Simulation summary

* CH4 adsorbed on Si-terminated MnP-type RhSi(011) (axes b < a < c): rev-vdW-DF2 ΔZPE of adsorption 0.02 eV, total net Bader charge summed over the adsorbate atoms -0.03 e, work function shift on adsorption at 1 adsorbate per 1.58 nm² -0.03 eV, largest harmonic frequency of the adsorbed species 3050 1/cm
* C2H6 on N-terminated ε-TaN(10-11): rev-vdW-DF2 ΔZPE of adsorption 0.02 eV, total net Bader charge summed over the adsorbate atoms -0.03 e, work function shift on adsorption at 1 adsorbate per 1.12 nm² -0.43 eV, largest harmonic frequency of the adsorbed species 3030 1/cm
* AlH2(Me-amd) adsorbed on Al/Sc-terminated Al3Sc(111), Me-amd: N,N'-dimethylacetamidinate: rev-vdW-DF2 (remark: some starts fell apart, so it may be short-lived) ΔZPE of adsorption 0 eV, total net Bader charge summed over the adsorbate atoms -1.77 e, work function shift on adsorption at 1 adsorbate per 1.16 nm² -0.47 eV, largest harmonic frequency of the adsorbed species 3023 1/cm
* WOI adsorbed on W(110): rev-vdW-DF2 ΔZPE of adsorption 0.04 eV, total net Bader charge summed over the adsorbate atoms -0.79 e, work function shift on adsorption at 1 adsorbate per 1.14 nm² -0.26 eV, largest harmonic frequency of the adsorbed species 662 1/cm
* CuI on Al-terminated θ-CuAl2(001): rev-vdW-DF2 ΔZPE of adsorption 0.02 eV, total net Bader charge summed over the adsorbate atoms -1.16 e, work function shift on adsorption at 1 adsorbate per 1.46 nm² 0.32 eV, largest harmonic frequency of the adsorbed species 211 1/cm
* Al(N(CH3)2)2Cp adsorbate on the (110) face of NiAl terminated by aluminum and nickel: rev-vdW-DF2 ΔZPE of adsorption 0.08 eV, total net Bader charge summed over the adsorbate atoms -0.31 e, work function shift on adsorption at 1 adsorbate per 1.64 nm² -0.78 eV, largest harmonic frequency of the adsorbed species 3160 1/cm
* CpH adsorbed on Si-terminated IrSi(011) (axes b < a < c): rev-vdW-DF2 ΔZPE of adsorption 0.06 eV, total net Bader charge summed over the adsorbate atoms -1.12 e, work function shift on adsorption at 1 adsorbate per 1.57 nm² -0.41 eV, largest harmonic frequency of the adsorbed species 3098 1/cm
* cyclo[C(CH3)CH2CH2CH2CH] adsorbed on Sc/Si-terminated ScSi(010) (axes c < a < b): rev-vdW-DF2 (remark: the program warned about an electronic state) ΔZPE of adsorption -0.01 eV, total net Bader charge summed over the adsorbate atoms -0.23 e, work function shift on adsorption at 1 adsorbate per 1.16 nm² -0.45 eV, largest harmonic frequency of the adsorbed species 3016 1/cm
* RhH(PF3)4(ads) on Rh(111): rev-vdW-DF2 (remark: an adsorbed state has a lower form, perhaps behind a barrier) ΔZPE of adsorption -0.01 eV, total net Bader charge summed over the adsorbate atoms -0.61 e, work function shift on adsorption at 1 adsorbate per 1.57 nm² 0.34 eV, largest harmonic frequency of the adsorbed species 1230 1/cm
* MoF6* on tetragonal MoSi2(110) (Mo/Si termination): rev-vdW-DF2 ΔZPE of adsorption -0.04 eV, total net Bader charge summed over the adsorbate atoms -1.57 e, work function shift on adsorption at 1 adsorbate per 1.25 nm² 1.07 eV, largest harmonic frequency of the adsorbed species 671 1/cm
* NiI2 on δ-Ni2Si(100), Ni-terminated, in the b < a < c axis setting: rev-vdW-DF2 (remark: some starts fell apart, so it may be short-lived) ΔZPE of adsorption 0.02 eV, total net Bader charge summed over the adsorbate atoms -0.44 e, work function shift on adsorption at 1 adsorbate per 1.05 nm² -0.22 eV, largest harmonic frequency of the adsorbed species 215 1/cm
* Si(CH3)3(N(CH3)2) adsorbed on Mo(110): rev-vdW-DF2 ΔZPE of adsorption -0.01 eV, total net Bader charge summed over the adsorbate atoms -0.10 e, work function shift on adsorption at 1 adsorbate per 1.12 nm² -1.31 eV, largest harmonic frequency of the adsorbed species 3025 1/cm